TaGe [P6₃/mmc, No. 194] | DFT-PBEsol | volume: 21.5 Å³ per atom